DFT results

r2SCAN meta-GGA gives an O atom (bonded to 1 In and 2 Ga; 3.63 Å from the defect) at interstitial H (charge +1; as a hydroxyl; nearest metals Ga at 2.5 Å, Ga at 2.7 Å, Ga at 2.7 Å, In at 2.7 Å and Ga at 3.3 Å) in indium gallium oxide (amorphous, 1 In per 2 Ga) (remark: not checked against measurements; a learned potential made the glass; without the cell's charged background, about 0.2 eV higher per unit of positive charge; with the core hole its sign may differ) an initial-state oxygen 1s core-electron binding energy minus its mean value in the film without defects of 0.40 eV and an initial-state chemical shift of the O 1s XPS binding energy from the same atom's defect-free value of 0.15 eV.